Simulation summary

Q: What does r2SCAN+rVV10 give for α-Hf(HPO4)2·H2O?
A: The elastic stiffness constant C44 is 26.3 GPa, the elastic stiffness constant C55 is 27.3 GPa, the elastic stiffness constant C66 is 46.4 GPa, the elastic stiffness constant C15 is -8.6 GPa, the elastic stiffness constant C25 is 9.8 GPa and the elastic stiffness constant C35 is 2.1 GPa.

Q: What does DFT (r2SCAN) give for Nb4Ir5Sb5 (I-4)?
A: The elastic stiffness constant C11 is 246 GPa, the elastic stiffness constant C12 is 123 GPa, the elastic stiffness constant C13 is 129 GPa, the elastic stiffness constant C33 is 249 GPa, the elastic stiffness constant C44 is 77.1 GPa and the elastic stiffness constant C66 is 66.2 GPa.

Task: estimate the r2SCAN+U result for VZnMg14O16 (P4/mmm).
Answer: elastic stiffness constant C11 315 GPa, elastic stiffness constant C12 97.6 GPa, elastic stiffness constant C13 96.5 GPa, elastic stiffness constant C33 315 GPa, elastic stiffness constant C44 144 GPa and elastic stiffness constant C66 144 GPa

Task: estimate the r2SCAN+rVV10 result for Pd2Ca3Sr (C2/m).
Answer: elastic stiffness constant C44 20.4 GPa, elastic stiffness constant C55 15.7 GPa, elastic stiffness constant C66 13.6 GPa, elastic stiffness constant C15 -0.5 GPa, elastic stiffness constant C25 -2.8 GPa and elastic stiffness constant C35 -4.4 GPa

Q: What does DFT (r2SCAN) give for Mo5B6 (Cmmm)?
A: The elastic stiffness constant C11 is 597 GPa, the elastic stiffness constant C12 is 201 GPa, the elastic stiffness constant C13 is 195 GPa, the elastic stiffness constant C22 is 544 GPa, the elastic stiffness constant C23 is 222 GPa and the elastic stiffness constant C33 is 546 GPa.

Q: What does DFT (r2SCAN) give for Al10Ba3GeO20 (C2/m)?
A: The elastic stiffness constant C11 is 211 GPa, the elastic stiffness constant C12 is 86.6 GPa, the elastic stiffness constant C13 is 84.5 GPa, the elastic stiffness constant C22 is 232 GPa, the elastic stiffness constant C23 is 103 GPa and the elastic stiffness constant C33 is 236 GPa.

Q: What does DFT (r2SCAN) give for NiFe4 (Fmmm)?
A: The elastic stiffness constant C11 is 189 GPa, the elastic stiffness constant C12 is 166 GPa, the elastic stiffness constant C13 is 175 GPa, the elastic stiffness constant C22 is 262 GPa, the elastic stiffness constant C23 is 105 GPa and the elastic stiffness constant C33 is 299 GPa.

Task: estimate the DFT (r2SCAN) result for SrB2S4 (Cc).
Answer: elastic stiffness constant C11 50.6 GPa, elastic stiffness constant C12 27.7 GPa, elastic stiffness constant C13 27.8 GPa, elastic stiffness constant C22 54.9 GPa, elastic stiffness constant C23 26.1 GPa and elastic stiffness constant C33 96.3 GPa